Calculated properties

LAK ΔSCF on r²SCAN geometries run on a-InGaZnO4 at a low density of 5.24 g/cm³, O atom (neighbours Ga at 1.81 Å (which has 4 O), Zn at 1.99 Å (4 O), Zn at 2.05 Å (4 O), Zn at 2.06 Å (3 O); 2.8 Å from the defect) at an O vacancy holding one H (charge +1; as H on metal; the missing O was bonded to 1 Ga and 2 Zn; nearest metals Ga at 1.9 Å, Zn at 2.1 Å, Zn at 2.2 Å, Zn at 3.0 Å and Ga at 3.0 Å) (remark: not checked against measurements; a learned potential made the glass; includes a lasting rearrangement of the glass; without the cell's charged background, about 0.2 eV higher per unit of positive charge) finished: core-level O 1s binding-energy shift (relative to its element's mean in the defect-free film) = 0.92 eV
PBEsol ΔSCF on HSE06 geometries run on all-amorphous HfO2-on-SiO2 stack, O atom (bonded to 4 Hf at 2.15 to 2.33 Å; 2.2 Å into the amorphous HfO2 from the interface) in a stack (remark: atoms' shifts narrowly missed their lab check; one small model of the interface) finished: core-level O 1s binding-energy shift (relative to the mean line inside the amorphous HfO2) = 0.00 eV, initial-state part of the O 1s shift (relative to the mean line inside the amorphous HfO2) = 0.06 eV, final-state (screening) part of the O 1s shift (relative to the mean line inside the amorphous HfO2) = -0.06 eV
PBEsol ΔSCF on HSE06 geometries run on HfO2/GaN(0001) interface, O atom (bonded to 4 Hf at 2.07 to 2.28 Å; 4.8 Å into the amorphous HfO2 from the interface at the Ga face (0001) of GaN) in a stack (remark: atoms' shifts narrowly missed their lab check; one small model of the interface) finished: core-level O 1s binding-energy shift (relative to the mean line inside the amorphous HfO2) = 0.15 eV, initial-state part of the O 1s shift (relative to the mean line inside the amorphous HfO2) = 0.12 eV, final-state (screening) part of the O 1s shift (relative to the mean line inside the amorphous HfO2) = 0.03 eV
PBEsol ΔSCF on r²SCAN+rVV10 geometries run on α-cristobalite SiO2(101) with 4.9 single silanols per nm², O atom (in C6H20HfLaN3O2; bonded to 2 H and La; donating an H bond to O) of the adsorbed product of the step La-O-H* + Hf(NMe2)4 → La-O-Hf(NMe2)3* + HNMe2 (earlier: LaCp3 binds at O-H and loses Cp as CpH, then H2O replaces the grafted group's Cp with OH, releasing CpH (twice)), coverage 0.61 per nm² (remark: not checked against measurements; the product may have lower forms; less sure, as electrons probably drifted into a level that the hole pulls down) finished: core-level O 1s binding-energy shift (relative to O bonded to 2 H in gaseous H2O) = -0.51 eV
r²SCAN ΔSCF on HSE06 geometries run on all-amorphous SiO2-on-InGaZnO4 stack, O atom (bonded to 1 Si at 1.58 Å and 1 In at 1.98 Å with an angle of 153°; 2.7 Å from the defect's centre; 1.2 Å into the amorphous SiO2 from the interface) at an O vacancy (charge 0; 1.3 Å into the amorphous InGaZnO4 from the interface) in a stack (remark: atoms' shifts narrowly missed their lab check; one small model of the interface; includes a wider rearrangement of the stack) finished: core-level O 1s binding-energy shift (relative to the same atom without the defect) = 0.31 eV
PBEsol ΔSCF on r²SCAN geometries run on monoclinic HfO2 (P21/c), interstitial O next to interstitial O, charge -2, atom: O with 3 Hf at 2.06 to 2.28 Å and 4 O at 2.39 to 2.61 Å, 2.4 Å from the defect (remark: such values missed their lab check) finished: core-level O 1s binding-energy shift (relative to the same site in the perfect crystal) = -0.99 eV, core-level O 1s binding-energy shift (relative to the mean over O's sites in the perfect crystal) = -1.22 eV
r²SCAN ΔSCF run on non-crystalline In–Ga–Zn oxide with [In]:[Ga]:[Zn] = 2:1:1, O atom (of those within 4 Å) whose 1s level changes most at an O vacancy holding two H (charge 0) (remark: not checked against measurements; a learned potential made the glass; some sites include a lasting rearrangement of the glass) finished: core-level O 1s binding-energy shift (relative to its element's mean in the defect-free film, mean over 6 sites) = 0.09 eV, core-level O 1s binding-energy shift (relative to its element's mean in the defect-free film, lowest of 6 sites) = -0.50 eV, core-level O 1s binding-energy shift (relative to its element's mean in the defect-free film, highest of 6 sites) = 0.63 eV, scatter (1σ) of the core-level O 1s binding-energy shift (over 6 sites) = 0.40 eV
PBEsol ΔSCF on r²SCAN geometries run on monoclinic ZrO2 (P21/c), Al on Zr's site, charge -1, atom: O with 1 Al at 2.04 Å and 3 Zr at 2.14 to 2.29 Å, 2.0 Å from the defect (remark: such values missed their lab check) finished: core-level O 1s binding-energy shift (relative to the same site in the perfect crystal) = -0.42 eV, core-level O 1s binding-energy shift (relative to the mean over O's sites in the perfect crystal) = -0.20 eV
LAK ΔSCF on r²SCAN geometries run on amorphous In-Ga-Zn oxide (In:Ga:Zn = 4:2:3), O atom (of a hydroxyl; neighbours Ga at 1.93 Å (which has 4 O), In at 2.28 Å (6 O); H at 1.010 Å; 1.01 Å from the defect) at interstitial H (charge +1; as a hydroxyl; nearest metals Ga at 2.4 Å, In at 2.7 Å, Ga at 2.8 Å, In at 2.8 Å and In at 2.8 Å) (remark: a learned potential made the glass; without the cell's charged background, about 0.2 eV higher per unit of positive charge) finished: core-level O 1s binding-energy shift (relative to its element's mean in the defect-free film) = 1.66 eV
r²SCAN ΔSCF run on non-crystalline In–Ga–Zn oxide with [In]:[Ga]:[Zn] = 1:2:1, O atom (of a hydroxyl; neighbours Ga at 2.05 Å (which has 5 O), Ga at 2.20 Å (4 O), In at 2.40 Å (7 O); H at 0.984 Å; 0.98 Å from the defect) at interstitial H (charge -1; as a hydroxyl; nearest metals Ga at 2.5 Å, Ga at 2.6 Å, Ga at 2.6 Å, Ga at 2.6 Å and In at 2.6 Å) (remark: a learned potential made the glass; metals trap two of the electrons, and in HSE06 such forms are almost never as stable as charge +1; without the cell's charged background, about 0.2 eV higher per unit of positive charge) finished: core-level O 1s binding-energy shift (relative to its element's mean in the defect-free film) = 0.23 eV
HSE06 ΔSCF on r²SCAN geometries run on hexagonal GeO2, Si-on-Ge substitution, charge 0, atom: O with 1 Si at 1.63 Å and 1 Ge at 1.74 Å, 1.6 Å from the defect (remark: such values missed their lab check) finished: core-level O 1s binding-energy shift (relative to the perfect crystal) = 0.11 eV
PBEsol ΔSCF on r²SCAN geometries run on α-Al2O3 (R-3c), Pt interstitial, charge 0, atom: O with 2 Al at 1.74 to 1.84 Å and 1 Pt at 1.91 Å, 1.9 Å from the defect (remark: such values missed their lab check) finished: core-level O 1s binding-energy shift (relative to the perfect crystal) = -0.68 eV
HSE06 ΔSCF on r²SCAN geometries run on non-crystalline In–Ga–Zn oxide with [In]:[Ga]:[Zn] = 2:1:2, O atom (neighbours In at 2.11 Å (which has 5 O), In at 2.18 Å (6 O), In at 2.18 Å (6 O), In at 2.46 Å (6 O)), pristine, quenched model 2 (remark: not checked against measurements; a learned potential made the glass) finished: core-level O 1s binding-energy shift (relative to its element's mean in the defect-free film) = -0.14 eV
PBEsol ΔSCF on r²SCAN geometries run on a-HfO2 between two TiN(001) contacts (5.2 extra O/nm²), O atom (bonded to 3 Hf at 2.13 to 2.18 Å and 1 La at 3.04 Å; bonded to the added La; 4.8 Å into the amorphous HfO2 from the electrode's outer plane) at La on Hf's site (2.9 Å into the amorphous HfO2 from the electrode's outer plane) in a stack (remark: atoms' shifts narrowly missed their lab check; one small model of the interface; the stack has a lower, rebuilt form; includes a wider rearrangement of the stack; atoms move off their sites) finished: core-level O 1s binding-energy shift (relative to the same atom without the defect) = 0.56 eV, initial-state part of the O 1s shift (relative to the same atom without the defect) = 0.64 eV, final-state (screening) part of the O 1s shift (relative to the same atom without the defect) = -0.08 eV
HSE06 ΔSCF run on SiO2/Si(110), O atom (bonded to 2 Si at 1.59 to 1.72 Å with an angle of 131°; 2.3 Å from the defect's centre; 1.2 Å into the amorphous SiO2 from the interface) at interstitial H (charge -1; 0.1 Å into the Si from the interface) in a stack (remark: atoms' shifts narrowly missed their lab check; one small model of the interface) finished: core-level O 1s binding-energy shift (relative to the same atom without the defect) = -1.31 eV
LAK ΔSCF on r²SCAN geometries run on amorphous In-Ga-Zn oxide (In:Ga:Zn = 1:3:2), O atom (neighbours Ga at 1.80 Å (which has 4 O), Ga at 1.82 Å (3 O), In at 2.16 Å (6 O); 2.61 Å from the defect) at an O vacancy holding one H (charge +1; as H on metal; the missing O was bonded to 1 In and 2 Ga; nearest metals Ga at 1.9 Å, Ga at 1.9 Å, In at 2.7 Å, Zn at 3.4 Å and In at 3.5 Å) (remark: not checked against measurements; a learned potential made the glass; without the cell's charged background, about 0.2 eV higher per unit of positive charge) finished: core-level O 1s binding-energy shift (relative to its element's mean in the defect-free film) = 0.31 eV
r²SCAN ΔSCF on HSE06 geometries run on amorphous ZrO2 on amorphous Al2O3, O atom (bonded to 3 Zr at 2.09 to 2.20 Å; 3.2 Å from the defect's centre; 2.5 Å into the amorphous ZrO2 from the interface) at an O vacancy (charge +2; 0.3 Å into the amorphous Al2O3 from the interface) in a stack (remark: atoms' shifts narrowly missed their lab check; one small model of the interface; includes a wider rearrangement of the stack; atoms move off their sites; the defect has rebonded away from its first site; not converged with the cell's size) finished: core-level O 1s binding-energy shift (relative to the mean line inside the amorphous ZrO2 without the defect) = 0.65 eV
HSE06 ΔSCF on r²SCAN geometries run on amorphous In-Ga-Zn oxide (In:Ga:Zn = 2:2:1), O atom (of a hydroxyl; neighbours Zn at 2.00 Å (which has 4 O), Ga at 2.01 Å (6 O), In at 2.31 Å (6 O); H at 0.975 Å; 0.98 Å from the defect) at interstitial H (charge -1; as a hydroxyl; nearest metals Ga at 2.4 Å, In at 2.4 Å, Zn at 2.5 Å, Zn at 2.7 Å and In at 3.1 Å) (remark: a learned potential made the glass; metals trap two of the electrons, and in HSE06 such forms are almost never as stable as charge +1; includes a lasting rearrangement of the glass; without the cell's charged background, about 0.2 eV higher per unit of positive charge) finished: core-level O 1s binding-energy shift (relative to its element's mean in the defect-free film) = 1.18 eV
HSE06 ΔSCF on r²SCAN geometries run on amorphous Ga2O3, O atom (neighbours Ga at 1.84 Å (which has 5 O), Ga at 1.93 Å (6 O), Ga at 2.12 Å (5 O), Ga at 2.15 Å (5 O)), pristine, quenched model 1 (remark: not checked against measurements; a learned potential made the glass) finished: core-level O 1s binding-energy shift (relative to its element's mean in the defect-free film) = -0.24 eV
r²SCAN ΔSCF on r²SCAN+rVV10 geometries run on bare NiSi (010) substrate (Pnma axes, b < a, c), O atom (bonded to S, and to Si of the surface) of intact adsorbed SOCl2, coverage = 0.89/nm2 (remark: not checked against measurements; the thin slab distorts; the surface is metastable, as it has a lower form; at best metastable, as a reacted form is lower) finished: core-level O 1s binding-energy shift (relative to O bonded to S in gaseous SOCl2, after adding the adsorbate-free surface's work function) = -2.21 eV, initial-state part of the O 1s shift (relative to O bonded to S in gaseous SOCl2, after adding the adsorbate-free surface's work function) = 0.48 eV, final-state (screening) part of the O 1s shift (relative to O bonded to S in gaseous SOCl2, after adding the adsorbate-free surface's work function) = -2.69 eV
HSE06 ΔSCF on r²SCAN geometries run on non-crystalline In–Ga–Zn oxide with [In]:[Ga]:[Zn] = 5:1:6, O atom (neighbours Zn at 1.96 Å (which has 3 O), Zn at 1.97 Å (4 O), In at 2.11 Å (5 O), In at 2.16 Å (5 O); 2.71 Å from the defect) at an O vacancy (charge 0; the missing O was bonded to 2 In and 2 Zn; nearest metals Zn at 1.7 Å, In at 1.8 Å, In at 2.0 Å, Zn at 2.4 Å and Zn at 3.1 Å) (remark: not checked against measurements; a learned potential made the glass) finished: core-level O 1s binding-energy shift (relative to its element's mean in the defect-free film) = 0.91 eV
r²SCAN ΔSCF run on amorphous In-Ga oxide (In:Ga = 1:1), O atom (of those within 4 Å) whose 1s level changes most at an O vacancy holding two H (charge 0) (remark: not checked against measurements; a learned potential made the glass; some sites include a lasting rearrangement of the glass) finished: core-level O 1s binding-energy shift (relative to its element's mean in the defect-free film, mean over 4 sites) = 0.02 eV, core-level O 1s binding-energy shift (relative to its element's mean in the defect-free film, lowest of 4 sites) = -0.35 eV, core-level O 1s binding-energy shift (relative to its element's mean in the defect-free film, highest of 4 sites) = 0.39 eV, scatter (1σ) of the core-level O 1s binding-energy shift (over 4 sites) = 0.41 eV
PBEsol ΔSCF on r²SCAN geometries run on a-ZrO2 between two TiN(001) contacts (5.2 extra O/nm²), O atom (bonded to 4 Zr at 2.06 to 2.53 Å; 4.1 Å into the amorphous ZrO2 from the electrode's outer plane) in a stack (remark: atoms' shifts narrowly missed their lab check; one small model of the interface; the shift's zero is unsure by a few tenths of an eV) finished: core-level O 1s binding-energy shift (relative to the mean line 3 to 5.5 Å from the metal in the amorphous ZrO2) = 0.21 eV, initial-state part of the O 1s shift (relative to the mean line 3 to 5.5 Å from the metal in the amorphous ZrO2) = 0.17 eV, final-state (screening) part of the O 1s shift (relative to the mean line 3 to 5.5 Å from the metal in the amorphous ZrO2) = 0.04 eV
r²SCAN ΔSCF on r²SCAN+rVV10 geometries run on (0001) face of hexagonal-phase La2O3 after hydroxylation, with OH at an areal density of 10.0 nm⁻², surface O atom (bonded to 4 La; 3.4 Å below the adsorbate-free surface's top heavy atom) beside the adsorbed product of the step O-H* + MoO2Cl2 → O-MoO2Cl* + HCl, coverage = 0.83/nm2 (remark: its lab check passed, but had no case like this; one of several forms of this termination; the surface is metastable, as it has a lower form; the substrate's O line converged slowly; the product may have lower forms; a little less sure, as it converged slowly) finished: core-level O 1s binding-energy shift (relative to the substrate's own line) = -0.56 eV, final-state (screening) part of the O 1s shift (relative to the substrate's own line) = -0.20 eV
r²SCAN ΔSCF run on a-InZnO (In:Zn = 1:1), O atom (neighbours Zn at 1.89 Å (which has 4 O), Zn at 1.98 Å (4 O), In at 2.04 Å (6 O), In at 2.15 Å (6 O)), pristine, quenched model 4 (remark: not checked against measurements; a learned potential made the glass) finished: core-level O 1s binding-energy shift (relative to its element's mean in the defect-free film) = 0.46 eV
HSE06 ΔSCF on r²SCAN geometries run on amorphous In2O3, O atom (of a hydroxyl; neighbours In at 2.16 Å (which has 5 O), In at 2.33 Å (5 O), In at 2.34 Å (6 O); H at 0.967 Å; 0.97 Å from the defect) at interstitial H (charge +1; as a hydroxyl; nearest metals In at 2.7 Å, In at 2.7 Å, In at 2.7 Å, In at 2.8 Å and In at 2.9 Å) (remark: a learned potential made the glass; without the cell's charged background, about 0.2 eV higher per unit of positive charge) finished: core-level O 1s binding-energy shift (relative to its element's mean in the defect-free film) = 1.49 eV
r²SCAN ΔSCF on r²SCAN+rVV10 geometries run on bare Si(100) slab with p(2×2) dimer buckling, O atom (bonded to H and C) of intact adsorbed CF3COOH, coverage = 0.85/nm2 (remark: not checked against measurements; at best metastable, as a reacted form is lower) finished: core-level O 1s binding-energy shift (relative to O bonded to H and C in gaseous CF3COOH) = -3.33 eV, initial-state part of the O 1s shift (relative to O bonded to H and C in gaseous CF3COOH) = -1.16 eV, final-state (screening) part of the O 1s shift (relative to O bonded to H and C in gaseous CF3COOH) = -2.17 eV
LAK ΔSCF on r²SCAN geometries run on a-InZnO (In:Zn = 1:3), O atom (neighbours Zn at 1.99 Å (which has 4 O), Zn at 1.99 Å (4 O), Zn at 2.08 Å (4 O), In at 2.08 Å (4 O); 2.57 Å from the defect) at interstitial H (charge -1; as H on metal; nearest metals Zn at 1.7 Å, Zn at 1.7 Å, Zn at 2.6 Å, In at 3.0 Å and Zn at 3.1 Å) (remark: not checked against measurements; a learned potential made the glass; usually not the lowest form at this charge; includes a lasting rearrangement of the glass; without the cell's charged background, about 0.2 eV higher per unit of positive charge) finished: core-level O 1s binding-energy shift (relative to its element's mean in the defect-free film) = 0.13 eV
PBEsol ΔSCF on r²SCAN geometries run on orthorhombic Hf0.5Zr0.5O2 between TiN(111) electrodes, O atom (bonded to 3 Ti at 1.99 to 2.13 Å and 1 Zr at 2.03 Å; 1.1 Å outside the electrode's outer plane that the polarization points towards) in a stack (remark: atoms' shifts narrowly missed their lab check; one small model of the interface; the stack's own moments are left out; the shift's zero is unsure by a few tenths of an eV) finished: core-level O 1s binding-energy shift (relative to the mean line 3 to 5.5 Å from the metal in the orthorhombic Hf0.5Zr0.5O2) = -0.43 eV, initial-state part of the O 1s shift (relative to the mean line 3 to 5.5 Å from the metal in the orthorhombic Hf0.5Zr0.5O2) = 0.04 eV, final-state (screening) part of the O 1s shift (relative to the mean line 3 to 5.5 Å from the metal in the orthorhombic Hf0.5Zr0.5O2) = -0.47 eV
HSE06 ΔSCF on r²SCAN geometries run on bixbyite Y2O3, complex of a missing O atom and a missing Y atom, charge -1, on the Y site with 6 O at 2.25 to 2.33 Å, atom: O with 3 Y at 2.12 to 2.21 Å, 2.6 Å from the defect (remark: such values missed their lab check) finished: core-level O 1s binding-energy shift (relative to the perfect crystal) = -1.15 eV
HSE06 ΔSCF on r²SCAN geometries run on non-crystalline In–Ga–Zn oxide with [In]:[Ga]:[Zn] = 1:1:2, O atom (neighbours Ga at 1.80 Å (which has 4 O), Ga at 2.06 Å (6 O), In at 2.11 Å (5 O); 3.51 Å from the defect) at an O vacancy (charge 0; the missing O was bonded to 1 In, 1 Ga and 2 Zn; nearest metals Zn at 1.6 Å, Zn at 1.7 Å, In at 2.1 Å, Ga at 2.9 Å and Ga at 3.7 Å) (remark: not checked against measurements; a learned potential made the glass; includes a lasting rearrangement of the glass) finished: core-level O 1s binding-energy shift (relative to its element's mean in the defect-free film) = -0.16 eV
LAK ΔSCF on r²SCAN geometries run on amorphous In-Ga-Zn oxide (In:Ga:Zn = 2:3:1), O atom (neighbours Ga at 1.84 Å (which has 4 O), In at 2.04 Å (6 O), In at 2.13 Å (6 O); 2.95 Å from the defect) at an O vacancy holding one H (charge +1; as H on metal; the missing O was bonded to 1 In and 2 Ga; nearest metals Ga at 1.8 Å, In at 2.2 Å, Ga at 2.9 Å, Ga at 3.4 Å and Ga at 3.6 Å) (remark: not checked against measurements; a learned potential made the glass; includes a lasting rearrangement of the glass; without the cell's charged background, about 0.2 eV higher per unit of positive charge) finished: core-level O 1s binding-energy shift (relative to its element's mean in the defect-free film) = -0.30 eV